Calculated properties

compound, case, method, electron affinity [eV]
ZrTe2O8, 2D sheet, HSE06@PBE, 5.66